Calculated properties

DFT-HSE06 run on InGa2P3 (space group C2/m) finished: computed band-gap energy = 1.23 eV
optB86b-vdW+U run on ErNiC2 (space group Amm2) finished: computed band-gap energy = 0.00 eV
DFT-PBEsol run on MgHgZn2S4 (space group Cm) finished: computed band-gap energy = 1.32 eV
HSE12 run on LiAuH2 (space group R-3m), (11-20) surface, 11.0 Å film (remark: doubtful: the k-points may have missed a band edge, or a crossing of bands) finished: computed band-gap energy = 1.88 eV
DFT-HSE06 run on hexagonal ordered Ba0.5Sr0.5Au2 (11-20) (space group P6/mmm), 4.8 Å film finished: computed band-gap energy = 0.00 eV
HISS run on rhombohedral ZnHg3Se2Te2 (11-20) (space group R3m), 8.8 Å film finished: computed band-gap energy = 1.76 eV
HSE12s run on B19 TiPd (space group Pmma), (100) surface, 13.6 Å film finished: computed band-gap energy = 0.00 eV
N12 run on rhombohedral SnPbSe2 (space group R3m) finished: computed band-gap energy = 0.58 eV
DFT-HSE06 run on tetragonal Cu2Pt3Mo (101) (space group P4/mmm), 10.7 Å film finished: computed band-gap energy = 0.00 eV
DFT-HSE06 run on monoclinic In3TlCu4Te8 (space group C2) finished: computed band-gap energy = 0.50 eV
DFT-HSE06 run on orthorhombic Ni2TaTiSi2 (space group Amm2) finished: computed band-gap energy = 0.00 eV
mBEEF run on monoclinic Hg3Cd2Se2Te3 (space group Cm) finished: computed band-gap energy = 0.00 eV
DFT-HSE06 run on orthorhombic In5P2AsSb2 (space group Imm2) finished: computed band-gap energy = 0.21 eV
HISS run on trigonal BiMnCsCl6 (11-20) (space group P312), 10.2 Å film finished: computed band-gap energy = 4.53 eV
HISS run on monoclinic Mo2V6Nb (space group C2/m) finished: computed band-gap energy = 0.00 eV
HISS+SOC run on orthorhombic BiLi9Sb2 (space group Immm) finished: computed band-gap energy = 0.86 eV
DFT-HSE06 run on cubic IrWZrHf (space group F-43m) finished: computed band-gap energy = 0.00 eV
DFT-HSE06 run on triclinic V4NiCu3O14 (space group P1) finished: computed band-gap energy = 3.09 eV
DFT-r2SCAN run on tetragonal Bi2Ni2ZrMg (110) (space group I-42d), 10.9 Å film (remark: doubtful: the gap is so narrow that the bands may be crossed or inverted) finished: computed band-gap energy = 0.03 eV
BEEF-vdW run on tetragonal In7Pd2Sc (100) (space group I4/mmm), 4.5 Å film finished: computed band-gap energy = 0.00 eV
DFT-HSE06 run on hexagonal Sn2In3RhLa3 (space group P-62m) finished: computed band-gap energy = 0.00 eV
DSH run on monoclinic BaHCl2 (space group P2/m) finished: computed band-gap energy = 8.55 eV
LAK run on rhombohedral PtSn3S8 (space group R-3m) finished: computed band-gap energy = 1.50 eV
DFT-PBEsol run on monoclinic CdK2SbH (space group P21/m) finished: computed band-gap energy = 0.90 eV